Calculated properties

Calculations on a Ga atom (bonded to 5 O at 1.82 to 2.01 Å) in a-InGaZnO4 (undefected host, quenched structure no. 8) with HSE06 on r2SCAN geometries (remark: such values missed their lab check; a learned potential made the glass) yield a quadrupole coupling C_Q of ⁷¹Ga of 30.0 MHz.